Relaxed structures from a DFT study of adsorbed atomic I on the (111) surface of Cu (Fm-3m); unreconstructed, with the A step (close-packed, with a square microfacet), on the vicinal (557) surface with terraces 12.4 Å wide, one I per 7.6 Å of step

They can include metastable forms, forms that only their symmetry keeps from distorting, and reference structures, such as a clean host or a free molecule. Many lattices were held, and may come from another functional.

A slab (84 Cu and 1 I atoms), relaxed in PBEsol with the first 42 atoms held:
85
Lattice="7.5721 0 0 3.786 12.5568 0 0 0 23.7" pbc="T T F"
Cu 3.155 8.561 5.507
Cu 5.679 8.561 5.507
Cu 8.203 8.561 5.507
Cu 4.417 10.718 5.866
Cu 6.941 10.718 5.866
Cu 9.465 10.718 5.866
Cu 1.893 0.317 6.224
Cu 4.417 0.317 6.224
Cu 6.941 0.317 6.224
Cu 3.155 2.473 6.583
Cu 5.679 2.473 6.583
Cu 8.203 2.473 6.583
Cu 1.893 4.63 6.942
Cu 4.417 4.63 6.942
Cu 6.941 4.63 6.942
Cu 3.155 6.786 7.301
Cu 5.679 6.786 7.301
Cu 8.203 6.786 7.301
Cu 4.417 8.942 7.659
Cu 6.941 8.942 7.659
Cu 9.465 8.942 7.659
Cu 5.679 11.098 8.018
Cu 8.203 11.098 8.018
Cu 10.727 11.098 8.018
Cu 0.631 0.698 8.377
Cu 3.155 0.698 8.377
Cu 5.679 0.698 8.377
Cu 1.893 2.854 8.736
Cu 4.417 2.854 8.736
Cu 6.941 2.854 8.736
Cu 3.155 5.01 9.094
Cu 5.679 5.01 9.094
Cu 8.203 5.01 9.094
Cu 4.417 7.166 9.453
Cu 6.941 7.166 9.453
Cu 9.465 7.166 9.453
Cu 3.155 9.322 9.812
Cu 5.679 9.322 9.812
Cu 8.203 9.322 9.812
Cu 4.417 11.479 10.171
Cu 6.941 11.479 10.171
Cu 9.465 11.479 10.171
Cu 1.893 1.074 10.509
Cu 4.417 1.071 10.512
Cu 6.941 1.071 10.512
Cu 3.155 3.238 10.862
Cu 5.679 3.234 10.862
Cu 8.203 3.238 10.862
Cu 1.893 5.4 11.236
Cu 4.418 5.402 11.231
Cu 6.94 5.402 11.231
Cu 3.145 7.547 11.62
Cu 5.679 7.545 11.601
Cu 8.213 7.547 11.62
Cu 4.405 9.705 11.956
Cu 6.953 9.705 11.956
Cu 9.465 9.699 11.967
Cu 8.204 11.848 12.314
Cu 10.726 11.848 12.314
Cu 5.679 11.865 12.299
Cu 0.63 1.469 12.638
Cu 3.156 1.469 12.638
Cu 5.679 1.462 12.641
Cu 1.893 3.645 12.984
Cu 4.419 3.645 12.982
Cu 6.939 3.645 12.982
Cu 3.162 5.792 13.416
Cu 5.679 5.801 13.423
Cu 8.196 5.792 13.416
Cu 4.433 7.945 13.723
Cu 6.925 7.945 13.723
Cu 9.465 7.912 13.768
Cu 3.191 10.108 14.122
Cu 5.679 10.107 14.065
Cu 8.167 10.108 14.122
Cu 4.427 12.251 14.422
Cu 6.931 12.251 14.422
Cu 9.465 12.258 14.424
Cu 1.893 1.811 14.767
Cu 4.416 1.808 14.769
Cu 6.942 1.808 14.769
Cu 3.157 3.91 15.04
Cu 5.679 3.912 15.042
Cu 8.201 3.91 15.04
I 9.465 9.055 16.147

A slab (84 Cu and 1 I atoms), relaxed in PBEsol with the first 42 atoms held:
85
Lattice="7.5721 0 0 3.786 12.5568 0 0 0 23.7" pbc="T T F"
Cu 3.155 8.561 5.507
Cu 5.679 8.561 5.507
Cu 8.203 8.561 5.507
Cu 4.417 10.718 5.866
Cu 6.941 10.718 5.866
Cu 9.465 10.718 5.866
Cu 1.893 0.317 6.224
Cu 4.417 0.317 6.224
Cu 6.941 0.317 6.224
Cu 3.155 2.473 6.583
Cu 5.679 2.473 6.583
Cu 8.203 2.473 6.583
Cu 1.893 4.63 6.942
Cu 4.417 4.63 6.942
Cu 6.941 4.63 6.942
Cu 3.155 6.786 7.301
Cu 5.679 6.786 7.301
Cu 8.203 6.786 7.301
Cu 4.417 8.942 7.659
Cu 6.941 8.942 7.659
Cu 9.465 8.942 7.659
Cu 5.679 11.098 8.018
Cu 8.203 11.098 8.018
Cu 10.727 11.098 8.018
Cu 0.631 0.698 8.377
Cu 3.155 0.698 8.377
Cu 5.679 0.698 8.377
Cu 1.893 2.854 8.736
Cu 4.417 2.854 8.736
Cu 6.941 2.854 8.736
Cu 3.155 5.01 9.094
Cu 5.679 5.01 9.094
Cu 8.203 5.01 9.094
Cu 4.417 7.166 9.453
Cu 6.941 7.166 9.453
Cu 9.465 7.166 9.453
Cu 3.155 9.322 9.812
Cu 5.679 9.322 9.812
Cu 8.203 9.322 9.812
Cu 4.417 11.479 10.171
Cu 6.941 11.479 10.171
Cu 9.465 11.479 10.171
Cu 1.893 1.079 10.511
Cu 4.417 1.077 10.508
Cu 6.941 1.079 10.511
Cu 3.156 3.235 10.862
Cu 5.678 3.235 10.862
Cu 8.203 3.236 10.86
Cu 1.895 5.402 11.237
Cu 4.417 5.404 11.223
Cu 6.939 5.402 11.237
Cu 3.144 7.548 11.62
Cu 5.69 7.548 11.62
Cu 8.203 7.559 11.608
Cu 4.417 9.711 11.95
Cu 6.942 9.692 11.97
Cu 9.464 9.692 11.97
Cu 5.68 11.868 12.301
Cu 8.203 11.863 12.3
Cu 10.727 11.868 12.301
Cu 0.631 1.465 12.639
Cu 3.157 1.467 12.643
Cu 5.677 1.467 12.643
Cu 1.888 3.637 12.987
Cu 4.417 3.648 12.984
Cu 6.946 3.637 12.987
Cu 8.203 5.796 13.347
Cu 3.177 5.802 13.404
Cu 5.657 5.802 13.404
Cu 4.417 7.974 13.732
Cu 6.927 7.963 13.796
Cu 9.479 7.963 13.796
Cu 3.157 10.113 14.085
Cu 5.677 10.113 14.085
Cu 8.203 10.126 14.088
Cu 4.417 12.244 14.428
Cu 6.935 12.25 14.429
Cu 9.471 12.25 14.429
Cu 1.878 1.834 14.767
Cu 4.417 1.801 14.773
Cu 6.956 1.834 14.767
Cu 3.169 3.908 15.045
Cu 5.665 3.908 15.045
Cu 8.203 3.991 15.106
I 8.203 6.612 15.88

A slab (84 Cu and 1 I atoms), relaxed in PBEsol with the first 42 atoms held:
85
Lattice="7.5721 0 0 3.786 12.5568 0 0 0 23.7" pbc="T T F"
Cu 3.155 8.561 5.507
Cu 5.679 8.561 5.507
Cu 8.203 8.561 5.507
Cu 4.417 10.718 5.866
Cu 6.941 10.718 5.866
Cu 9.465 10.718 5.866
Cu 1.893 0.317 6.224
Cu 4.417 0.317 6.224
Cu 6.941 0.317 6.224
Cu 3.155 2.473 6.583
Cu 5.679 2.473 6.583
Cu 8.203 2.473 6.583
Cu 1.893 4.63 6.942
Cu 4.417 4.63 6.942
Cu 6.941 4.63 6.942
Cu 3.155 6.786 7.301
Cu 5.679 6.786 7.301
Cu 8.203 6.786 7.301
Cu 4.417 8.942 7.659
Cu 6.941 8.942 7.659
Cu 9.465 8.942 7.659
Cu 5.679 11.098 8.018
Cu 8.203 11.098 8.018
Cu 10.727 11.098 8.018
Cu 0.631 0.698 8.377
Cu 3.155 0.698 8.377
Cu 5.679 0.698 8.377
Cu 1.893 2.854 8.736
Cu 4.417 2.854 8.736
Cu 6.941 2.854 8.736
Cu 3.155 5.01 9.094
Cu 5.679 5.01 9.094
Cu 8.203 5.01 9.094
Cu 4.417 7.166 9.453
Cu 6.941 7.166 9.453
Cu 9.465 7.166 9.453
Cu 3.155 9.322 9.812
Cu 5.679 9.322 9.812
Cu 8.203 9.322 9.812
Cu 4.417 11.479 10.171
Cu 6.941 11.479 10.171
Cu 9.465 11.479 10.171
Cu 1.893 1.075 10.51
Cu 4.416 1.079 10.508
Cu 6.942 1.079 10.508
Cu 3.155 3.234 10.858
Cu 5.679 3.236 10.865
Cu 8.203 3.234 10.858
Cu 1.893 5.397 11.246
Cu 4.411 5.4 11.241
Cu 6.947 5.4 11.241
Cu 3.149 7.549 11.611
Cu 5.679 7.539 11.601
Cu 8.21 7.549 11.611
Cu 4.418 9.71 11.948
Cu 6.94 9.71 11.948
Cu 9.465 9.695 11.965
Cu 5.679 11.868 12.305
Cu 8.204 11.866 12.3
Cu 10.727 11.866 12.3
Cu 0.63 1.465 12.64
Cu 3.156 1.465 12.64
Cu 5.679 1.465 12.637
Cu 1.893 3.633 12.983
Cu 4.405 3.642 12.988
Cu 6.953 3.642 12.988
Cu 3.181 5.818 13.405
Cu 5.679 5.804 13.415
Cu 8.177 5.818 13.405
Cu 4.43 7.978 13.723
Cu 6.928 7.978 13.723
Cu 9.465 7.961 13.785
Cu 3.156 10.105 14.083
Cu 5.679 10.108 14.085
Cu 8.202 10.105 14.083
Cu 4.417 12.232 14.43
Cu 6.941 12.232 14.43
Cu 9.465 12.244 14.423
Cu 1.893 1.806 14.754
Cu 4.405 1.809 14.762
Cu 6.953 1.809 14.762
Cu 5.679 3.897 15.029
Cu 3.182 3.925 15.098
Cu 8.176 3.925 15.098
I 1.893 6.043 15.98

A slab (84 Cu and 1 I atoms), relaxed in PBEsol with the first 42 atoms held:
85
Lattice="7.5721 0 0 3.786 12.5568 0 0 0 23.7" pbc="T T F"
Cu 3.155 8.561 5.507
Cu 5.679 8.561 5.507
Cu 8.203 8.561 5.507
Cu 4.417 10.718 5.866
Cu 6.941 10.718 5.866
Cu 9.465 10.718 5.866
Cu 1.893 0.317 6.224
Cu 4.417 0.317 6.224
Cu 6.941 0.317 6.224
Cu 3.155 2.473 6.583
Cu 5.679 2.473 6.583
Cu 8.203 2.473 6.583
Cu 1.893 4.63 6.942
Cu 4.417 4.63 6.942
Cu 6.941 4.63 6.942
Cu 3.155 6.786 7.301
Cu 5.679 6.786 7.301
Cu 8.203 6.786 7.301
Cu 4.417 8.942 7.659
Cu 6.941 8.942 7.659
Cu 9.465 8.942 7.659
Cu 5.679 11.098 8.018
Cu 8.203 11.098 8.018
Cu 10.727 11.098 8.018
Cu 0.631 0.698 8.377
Cu 3.155 0.698 8.377
Cu 5.679 0.698 8.377
Cu 1.893 2.854 8.736
Cu 4.417 2.854 8.736
Cu 6.941 2.854 8.736
Cu 3.155 5.01 9.094
Cu 5.679 5.01 9.094
Cu 8.203 5.01 9.094
Cu 4.417 7.166 9.453
Cu 6.941 7.166 9.453
Cu 9.465 7.166 9.453
Cu 3.155 9.322 9.812
Cu 5.679 9.322 9.812
Cu 8.203 9.322 9.812
Cu 4.417 11.479 10.171
Cu 6.941 11.479 10.171
Cu 9.465 11.479 10.171
Cu 1.896 1.076 10.513
Cu 4.414 1.076 10.513
Cu 6.941 1.08 10.531
Cu 3.155 3.229 10.862
Cu 5.68 3.231 10.868
Cu 8.202 3.231 10.868
Cu 1.893 5.394 11.233
Cu 4.417 5.394 11.233
Cu 6.941 5.392 11.243
Cu 3.155 7.534 11.603
Cu 5.678 7.533 11.606
Cu 8.204 7.533 11.606
Cu 4.418 9.697 11.948
Cu 6.941 9.696 11.948
Cu 9.464 9.697 11.948
Cu 5.679 11.859 12.299
Cu 8.203 11.859 12.299
Cu 10.727 11.861 12.296
Cu 0.652 1.467 12.668
Cu 3.155 1.47 12.669
Cu 5.659 1.467 12.668
Cu 1.903 3.643 12.992
Cu 4.407 3.643 12.992
Cu 6.941 3.633 12.988
Cu 3.155 5.799 13.423
Cu 5.674 5.799 13.431
Cu 8.208 5.799 13.431
Cu 4.416 7.943 13.731
Cu 6.941 7.941 13.732
Cu 9.466 7.943 13.731
Cu 3.155 10.076 14.074
Cu 5.678 10.073 14.077
Cu 8.204 10.073 14.077
Cu 4.415 12.202 14.419
Cu 6.941 12.197 14.407
Cu 9.467 12.202 14.419
Cu 1.87 1.771 14.822
Cu 4.44 1.771 14.822
Cu 6.941 1.781 14.765
Cu 5.698 3.912 15.038
Cu 8.184 3.912 15.038
Cu 3.155 4.005 15.071
I 3.155 2.418 17.082

A slab (84 Cu and 1 I atoms), relaxed in PBEsol with the first 42 atoms held:
85
Lattice="7.5721 0 0 3.786 12.5568 0 0 0 23.7" pbc="T T F"
Cu 3.155 8.561 5.507
Cu 5.679 8.561 5.507
Cu 8.203 8.561 5.507
Cu 4.417 10.718 5.866
Cu 6.941 10.718 5.866
Cu 9.465 10.718 5.866
Cu 1.893 0.317 6.224
Cu 4.417 0.317 6.224
Cu 6.941 0.317 6.224
Cu 3.155 2.473 6.583
Cu 5.679 2.473 6.583
Cu 8.203 2.473 6.583
Cu 1.893 4.63 6.942
Cu 4.417 4.63 6.942
Cu 6.941 4.63 6.942
Cu 3.155 6.786 7.301
Cu 5.679 6.786 7.301
Cu 8.203 6.786 7.301
Cu 4.417 8.942 7.659
Cu 6.941 8.942 7.659
Cu 9.465 8.942 7.659
Cu 5.679 11.098 8.018
Cu 8.203 11.098 8.018
Cu 10.727 11.098 8.018
Cu 0.631 0.698 8.377
Cu 3.155 0.698 8.377
Cu 5.679 0.698 8.377
Cu 1.893 2.854 8.736
Cu 4.417 2.854 8.736
Cu 6.941 2.854 8.736
Cu 3.155 5.01 9.094
Cu 5.679 5.01 9.094
Cu 8.203 5.01 9.094
Cu 4.417 7.166 9.453
Cu 6.941 7.166 9.453
Cu 9.465 7.166 9.453
Cu 3.155 9.322 9.812
Cu 5.679 9.322 9.812
Cu 8.203 9.322 9.812
Cu 4.417 11.479 10.171
Cu 6.941 11.479 10.171
Cu 9.465 11.479 10.171
Cu 1.892 1.07 10.509
Cu 4.417 1.068 10.512
Cu 6.942 1.07 10.509
Cu 3.154 3.228 10.863
Cu 5.68 3.228 10.863
Cu 8.203 3.22 10.869
Cu 1.893 5.393 11.233
Cu 4.417 5.392 11.234
Cu 6.941 5.393 11.233
Cu 3.156 7.537 11.603
Cu 5.678 7.537 11.603
Cu 8.203 7.534 11.593
Cu 4.417 9.697 11.959
Cu 6.925 9.697 11.958
Cu 9.481 9.697 11.958
Cu 5.672 11.846 12.313
Cu 8.203 11.845 12.303
Cu 10.734 11.846 12.313
Cu 3.152 1.452 12.642
Cu 5.682 1.452 12.642
Cu 0.631 1.433 12.66
Cu 1.892 3.638 12.981
Cu 4.417 3.635 12.982
Cu 6.942 3.638 12.981
Cu 3.153 5.79 13.424
Cu 5.681 5.79 13.424
Cu 8.203 5.789 13.421
Cu 4.417 7.916 13.716
Cu 6.949 7.921 13.721
Cu 9.457 7.921 13.721
Cu 3.114 10.048 14.111
Cu 5.72 10.048 14.111
Cu 8.203 10.077 14.066
Cu 6.957 12.234 14.417
Cu 9.449 12.234 14.417
Cu 4.417 12.259 14.476
Cu 1.902 1.812 14.766
Cu 4.417 1.804 14.771
Cu 6.932 1.812 14.766
Cu 3.156 3.91 15.041
Cu 5.678 3.91 15.041
Cu 8.203 3.911 15.041
I 4.417 10.422 16.353

A slab (84 Cu and 1 I atoms), relaxed in PBEsol with the first 42 atoms held:
85
Lattice="7.5721 0 0 3.786 12.5568 0 0 0 23.7" pbc="T T F"
Cu 3.155 8.561 5.507
Cu 5.679 8.561 5.507
Cu 8.203 8.561 5.507
Cu 4.417 10.718 5.866
Cu 6.941 10.718 5.866
Cu 9.465 10.718 5.866
Cu 1.893 0.317 6.224
Cu 4.417 0.317 6.224
Cu 6.941 0.317 6.224
Cu 3.155 2.473 6.583
Cu 5.679 2.473 6.583
Cu 8.203 2.473 6.583
Cu 1.893 4.63 6.942
Cu 4.417 4.63 6.942
Cu 6.941 4.63 6.942
Cu 3.155 6.786 7.301
Cu 5.679 6.786 7.301
Cu 8.203 6.786 7.301
Cu 4.417 8.942 7.659
Cu 6.941 8.942 7.659
Cu 9.465 8.942 7.659
Cu 5.679 11.098 8.018
Cu 8.203 11.098 8.018
Cu 10.727 11.098 8.018
Cu 0.631 0.698 8.377
Cu 3.155 0.698 8.377
Cu 5.679 0.698 8.377
Cu 1.893 2.854 8.736
Cu 4.417 2.854 8.736
Cu 6.941 2.854 8.736
Cu 3.155 5.01 9.094
Cu 5.679 5.01 9.094
Cu 8.203 5.01 9.094
Cu 4.417 7.166 9.453
Cu 6.941 7.166 9.453
Cu 9.465 7.166 9.453
Cu 3.155 9.322 9.812
Cu 5.679 9.322 9.812
Cu 8.203 9.322 9.812
Cu 4.417 11.479 10.171
Cu 6.941 11.479 10.171
Cu 9.465 11.479 10.171
Cu 1.893 1.078 10.512
Cu 4.414 1.081 10.516
Cu 6.944 1.081 10.516
Cu 3.153 3.237 10.864
Cu 5.679 3.243 10.875
Cu 8.205 3.237 10.864
Cu 1.893 5.4 11.239
Cu 4.421 5.401 11.237
Cu 6.937 5.401 11.237
Cu 3.155 7.542 11.604
Cu 5.679 7.54 11.608
Cu 8.203 7.542 11.604
Cu 4.418 9.704 11.949
Cu 6.94 9.704 11.949
Cu 9.465 9.704 11.949
Cu 5.679 11.864 12.299
Cu 8.203 11.866 12.298
Cu 10.727 11.866 12.298
Cu 5.679 1.476 12.641
Cu 0.643 1.478 12.664
Cu 3.143 1.478 12.664
Cu 1.893 3.654 13.005
Cu 4.398 3.656 12.999
Cu 6.96 3.656 12.999
Cu 3.156 5.809 13.421
Cu 5.679 5.81 13.438
Cu 8.202 5.809 13.421
Cu 4.416 7.955 13.733
Cu 6.942 7.955 13.733
Cu 9.465 7.953 13.731
Cu 3.155 10.089 14.077
Cu 5.679 10.088 14.079
Cu 8.203 10.089 14.077
Cu 4.416 12.218 14.418
Cu 6.942 12.218 14.418
Cu 9.465 12.22 14.42
Cu 1.893 1.781 14.817
Cu 4.431 1.792 14.755
Cu 6.927 1.792 14.755
Cu 5.679 3.913 15.036
Cu 3.203 3.957 15.093
Cu 8.155 3.957 15.093
I 1.893 3.185 17.155
